| formula | theory | remark | ΔE_rxn (species adsorbed separately) [eV] |
|---|---|---|---|
| the reaction CHCHCO* + O* → CCHCO* + OH* on Ru(0001) | RPBE//rev-vdW-DF2 | not checked against measurements | 0.50 |
| the reaction CHNH* → CH* + NH* on Si-terminated Mo5Si3(110) | rev-vdW-DF2 | not checked against measurements | -0.83 |